DFT results

tetragonal Sr3Sc2O5Se (space group P4/mmm) was studied in r²SCAN, where its formation energy equals -3.3 eV per atom.

Within r²SCAN, tetragonal Li3InP2 (space group I-42d) is found to have a formation energy of -0.7 eV per atom.

In2WN4 (space group R-3) (no spin) was studied in r²SCAN, where its formation energy equals -0.2 eV per atom.

Within r²SCAN, orthorhombic Ag2HfO3 (space group P212121) is found to have a formation energy of -1.9 eV per atom.

monoclinic Rh3V2O10 (space group P21/c) was studied in r²SCAN+rVV10, where its formation energy equals -1.6 eV per atom.

Within r²SCAN+rVV10, trigonal CaAs2O6 (space group P-31m) is found to have a formation energy of -2.0 eV per atom.

Within r²SCAN+rVV10, Sc2Ag3Sb3 (space group R-3m) is found to have a formation energy of -0.5 eV per atom.

monoclinic KNbSe2 (space group P21/m) was studied in r²SCAN+rVV10, where its formation energy equals -1.2 eV per atom.